Calculated properties

r2SCAN molecular dynamics predicts that one impact of a neutral 50 eV Ar atom on reconstructed β-Si3N4(0001) surface, free of adsorbates (0° incidence, aimed 0.1 Å from the midpoint of the widest opening between the uppermost atoms, line of flight 0.24 Å from a N atom lying 1.7 Å beneath the top and 1.54 Å from a Si atom lying 1.9 Å beneath the top, T_slab = 0 K, depths below the topmost host atom (negative above)) (remark: one trajectory, not a mean) has a lattice kinetic energy of the slab at time 0.8 fs of 0.00 eV, a lattice kinetic energy of the slab at time 5 fs of 0.00 eV, a lattice kinetic energy of the slab at time 9.2 fs of 0.05 eV, a lattice kinetic energy of the slab at time 13.7 fs of 2.02 eV, a lattice kinetic energy of the slab at time 19.3 fs of 11.24 eV and a lattice kinetic energy of the slab at time 27.8 fs of 20.12 eV. PBEsol on HSE06 geometries predicts that an Ag_Si-H_i pair in Si (charge 0, spin 1, about C3v symmetry, nucleus: Si with 4 Si at 2.34 to 2.36 Å, 3.71 Å from the atom with the most spin, mean of 9 alike) (remark: not fully relaxed) has a net spin within the atom's Voronoi cell of 0.029 electrons. GGA-PBEsol gives the band of the O-H stretch of OH bonded to Hf (the 3rd highest in wavenumber of 3 such; one mode per cell) at the reacting site before the step Hf-O-H* + SiMe3(NMe2) → Hf-O-SiMe3* + HNMe2 (earlier: HfCl4 binds at O-H and loses Cl as HCl, then H2O replaces the grafted group's Cl with OH, releasing HCl (three times)) on α-cristobalite SiO2(101) with 4.9 single silanols per nm² (1.6 nm² cell) (remark: such values missed their lab check in r2SCAN+rVV10) a harmonic frequency of 3708 cm-1. r2SCAN+rVV10 gives the reaction Si-CH3 + HBr → Si-Br + CH4 of one molecule with one Si-CH3 bond in organosilicate glass (SiCOH) with one methyl group to each Si (modelled as Si22C22O33H66) (at one 1.84 Å bond picked as typical, with the attacked Si bonded to O at 1.62, O at 1.63, O at 1.63 and C at 1.84 Å, and the leaving C to 3 H and 1 Si at angles of 111°, 111° and 111° to the bond) (remark: not checked against measurements; the glass is a bond-switching model) an energy of the molecular precursor state relative to the gas-phase molecule plus the empty glass of -0.12 eV.